First-principles data

Within HISS+SOC, Rb₂InBiI₆ in R-3 (biaxial ε∥ = -2.4%, (11-20) plane) (remark: doubtful: the gap is so narrow that the bands may be crossed or inverted) is found to have a calculated smallest direct gap of 0.086 eV.
Within DFT-LDA, InZrAg in P6₃/mmc is found to have a DOS within ~0.2 eV of EF of 0.693 states/eV per atom.
BaPb₃Se₄ in Cmmm was studied in DFT-LDA, where its compression modulus equals 54 GPa.
TaNiP in P-6m2 was studied in r2SCAN meta-GGA, where its calculated density equals 11.36 g cm⁻³, its mean NN distance equals 2.307 Å, its unit-cell parameter a equals 3.641 Å, its c equals 3.446 Å and its average Ta-site bond length (12 nearest neighbors) equals 2.718 Å.
Within mBEEF, LiSnAs in R-3m is found to have an E_form of -0.40 eV/atom.
Within r2SCAN meta-GGA, Mg2CdHgZn2Te6 in P2 (-1.2% biaxial strain in the (001) plane) is found to have a strain energy of 2.316 meV/atom and a mean in-plane stress (negative in compression) of -1.077 GPa.
Mg₂V₃O₈ in P6₃mc was studied in HSE06 hybrid DFT (remark: doubtful: the cells may differ in a second way, such as a distortion that only some of them made, so their differences needn't come from the stated change), where its volume per atom equals 10.5 Å3/atom.
Within SevenNet-l3i5 (machine-learned potential), half-Heusler YPdSb in F-43m (-3.6% biaxial strain in the (001) plane, other dimensions held) is found to have a strain energy of 41.02 meV/atom and a mean in-plane stress (negative in compression) of -8.249 GPa.